Simulation summary

formula & symmetry & case & method & remark & formation energy [eV] \\
\hline
CaScS2 & R-3m & neutral Sc vacancy, 28-atom cell, from the pure elements & DFT-HSE06 & doubtful: it includes the strain energy of another functional's geometry & 1.2 \\
Ga$_6$AlSb$_7$ & #8 & neutral gallium vacancy defect (site 6 of 6), 42-atom cell, from the pure elements & DFT-r2SCAN & - & 2.4 \\
trilithium niobate & #31 & neutral native oxygen interstitial, 32-atom cell, from the pure elements & rVV10 & doubtful: it includes the strain energy of another functional's geometry & 1.1 \\
Sn$_2$Si$_6$C$_5$Ge$_3$ & #6 & neutral silicon vacancy defect (site 6 of 6), 32-atom cell, from the pure elements & DFT-r2SCAN & - & 0.6 \\
Cs$_2$KZrOF$_5$ & #107 & neutral hydrogen in an interstitial position, 30-atom cell, from the pure elements & SevenNet-l3i5 (machine-learned potential) & - & 0.3 \\
Na$_4$Ag$_2$SbBi & #38 & neutral silver vacancy defect, 32-atom cell, from the pure elements & PET-OMat-S (machine-learned potential) & - & 0.7 \\
Pb$_3$Sn$_2$S$_4$Se & #44 & neutral tin vacancy defect (site 2 of 2), 30-atom cell, from the pure elements & DFT-PBEsol & - & 1.3 \\
Mg$_2$AgInS$_4$ & #8 & neutral native silver interstitial, 32-atom cell, from the pure elements & DFT-r2SCAN & - & 2.0 \\
In2Sn3S7 & P21/m & neutral Sn vacancy (site 1 of 3), 48-atom cell, from the pure elements & r2SCAN+rVV10 & doubtful: it includes the strain energy of another functional's geometry & 1.5 \\
Li$_2$PdBr$_6$ & #162 & neutral antisite bromine on the lithium sublattice, 27-atom cell, from the pure elements & DFT-r2SCAN & doubtful: it includes the strain energy of another functional's geometry & 5.8 \\
In$_3$Al$_2$N$_5$ & #166 & neutral indium vacancy defect (site 2 of 2), 40-atom cell, from the pure elements & DFT-PBEsol & doubtful & 3.9 \\
Ag$_2$AlAsS$_4$ & #1 & neutral helium in an interstitial position, 32-atom cell, from the pure elements & MACE-MPA-0 (machine-learned potential) & - & 0.0 \\
Sr3YZn4 & P4/mmm & neutral Zn vacancy (5-fold site), 32-atom cell, from the pure elements & optPBE-vdW & doubtful: it includes the strain energy of another functional's geometry & 1.2 \\
CoNi$_2$CuAl$_4$ & #166 & neutral antisite aluminum on the nickel sublattice, 32-atom cell, from the pure elements & DFT-r2SCAN & - & 2.0 \\
LaAlGeO₅ & C2/c, No. 15 & V_La⁰ defect, 32-atom cell, chemical potentials of the pure elements & DFT-PBEsol & - & 13.0 \\
Ca$_6$As$_3$O$_2$ & #139 & neutral native calcium interstitial, 33-atom cell, from the pure elements & MS-B86bl & doubtful: it includes the strain energy of another functional's geometry & -1.0 \\
LiSrCrF$_6$ & #149 & neutral native fluorine interstitial, 27-atom cell, from the pure elements & DFT-r2SCAN & - & -0.6 \\
Zr$_3$PdCu$_2$Al$_3$ & #157 & neutral antisite zirconium on the copper sublattice, 27-atom cell, from the pure elements & optB88-vdW & doubtful: it includes the strain energy of another functional's geometry & 2.5 \\
BaLaAl2O6 & Fm-3m & neutral O vacancy, 40-atom cell, from the pure elements & MACE-MPA-0 (machine-learned potential) & - & 0.2 \\
Sc$_5$Ga$_2$Te & #69 & neutral scandium vacancy defect (12-fold site), 32-atom cell, from the pure elements & DFT-PBEsol & - & 1.7 \\
SnZrNb$_2$S$_8$ & #10 & neutral antisite tin on the niobium sublattice (site 2 of 2), 24-atom cell, from the pure elements & DFT-r2SCAN & doubtful: it includes the strain energy of another functional's geometry & 2.2 \\
CrRuFeGe & R3m & neutral Ge vacancy, 32-atom cell, from the pure elements & DFT-r2SCAN & doubtful & 3.3 \\
Ir3B2 & Fdd2 & neutral Ir vacancy (site 1 of 2), 30-atom cell, B-rich & r2SCAN+SOC & doubtful: it includes the strain energy of another functional's geometry & 1.3 \\
Y$_6$BiP$_2$Te$_3$ & #2 & neutral yttrium vacancy defect (next to 1 Bi, 2 P and 3 Te), 36-atom cell, from the pure elements & DFT-HSE06 & doubtful: it includes the strain energy of another functional's geometry & 2.6 \\